Computed values

amorphous indium gallium zinc oxide with an atomic ratio of In:Ga:Zn = 2:3:1, O atom (bonded to 1 In, 2 Ga and 1 Zn; to 1 In, 1 Ga and 1 Zn without the defect; 3.61 Å from the defect) at an O vacancy holding one H (charge -1; as H on metal; the missing O was bonded to 1 In, 2 Ga and 1 Zn; nearest metals Zn at 1.6 Å, Ga at 2.0 Å, Ga at 2.1 Å, In at 2.5 Å and Ga at 2.9 Å) by HSE06 on r2SCAN geometries (remark: such values missed their lab check; a learned potential made the glass; it may ionize in a larger cell; metals trap two of the electrons, and in HSE06 such forms are almost never as stable as charge +1) → ¹⁷O quadrupolar coupling constant C_Q -3.97 MHz
amorphous gallium-zinc oxide (5:1 Ga:Zn), O atom (bonded to 2 Ga and 1 Zn; 3.59 Å from the defect) at interstitial H (charge -1; as H on metal; nearest metals Zn at 1.7 Å, Ga at 1.7 Å, Zn at 2.8 Å, Ga at 3.1 Å and Ga at 3.1 Å) by HSE06 on r2SCAN geometries (remark: such values missed their lab check; a learned potential made the glass; usually not the lowest form at this charge) → ¹⁷O quadrupolar coupling constant C_Q 5.48 MHz
amorphous indium gallium zinc oxide with an atomic ratio of In:Ga:Zn = 3:1:1, O atom (bonded to 2 In and 1 Ga at 1.86 to 2.19 Å), pristine, quenched model 6 by HSE06 on r2SCAN geometries (remark: such values missed their lab check; a learned potential made the glass) → ¹⁷O quadrupolar coupling constant C_Q 5.42 MHz
amorphous indium gallium zinc oxide with an atomic ratio of In:Ga:Zn = 4:1:1, O atom (bonded to 4 In; 2.86 Å from the defect) at an O vacancy with one H 4.0 Å away (charge -1; as H on metal; the missing O was bonded to 4 In; the metals nearest to the vacant site are In at 1.7 Å, In at 1.9 Å, In at 2.0 Å, Zn at 3.7 Å and Ga at 3.8 Å) by r2SCAN (remark: such values missed their lab check; a learned potential made the glass; metals trap two of the electrons, and in HSE06 such forms are almost never as stable as charge +1; the sign means little, as η is near 1) → ¹⁷O quadrupolar coupling constant C_Q -2.69 MHz, EFG asymmetry parameter η 0.95
amorphous indium-zinc oxide (1:2 In:Zn), O atom (bonded to 1 In and 4 Zn; 3.98 Å from the defect) at interstitial H (charge -1; as a hydroxyl; nearest metals Zn at 2.2 Å, Zn at 2.5 Å, Zn at 2.6 Å, In at 2.8 Å and In at 2.9 Å) by r2SCAN (remark: such values missed their lab check; a learned potential made the glass; it may ionize in a larger cell; metals trap two of the electrons, and in HSE06 such forms are almost never as stable as charge +1) → ¹⁷O quadrupolar coupling constant C_Q 1.28 MHz, EFG asymmetry parameter η 0.67
amorphous indium-gallium oxide (2:1 In:Ga), O atom (bonded to 3 In and 1 Ga; 3.44 Å from the defect) at interstitial H (charge -1; as a hydroxyl; nearest metals In at 2.6 Å, In at 2.6 Å, In at 2.8 Å, In at 2.9 Å and In at 3.3 Å) by HSE06 on r2SCAN geometries (remark: such values missed their lab check; a learned potential made the glass; metals trap two of the electrons, and in HSE06 such forms are almost never as stable as charge +1) → ¹⁷O quadrupolar coupling constant C_Q 2.86 MHz
amorphous In-Ga-Zn oxide (In:Ga:Zn = 2:1:3), O atom (bonded to 4 In; 3.71 Å from the defect) at interstitial H (charge -1; as a hydroxyl; nearest metals In at 2.3 Å, In at 2.5 Å, Zn at 2.5 Å, Zn at 2.6 Å and Zn at 2.7 Å) by r2SCAN (remark: such values missed their lab check; a learned potential made the glass; metals trap two of the electrons, and in HSE06 such forms are almost never as stable as charge +1) → ¹⁷O quadrupolar coupling constant C_Q -1.34 MHz, EFG asymmetry parameter η 0.82
amorphous indium-gallium oxide (1:5 In:Ga), O atom (bonded to 3 Ga; 2.55 Å from the defect) at interstitial H (charge -1; as a hydroxyl; nearest metals Ga at 2.5 Å, Ga at 2.6 Å, Ga at 2.8 Å, Ga at 3.0 Å and Ga at 3.2 Å) by HSE06 on r2SCAN geometries (remark: such values missed their lab check; a learned potential made the glass; metals trap two of the electrons, and in HSE06 such forms are almost never as stable as charge +1; includes a lasting rearrangement of the glass) → ¹⁷O quadrupolar coupling constant C_Q 5.65 MHz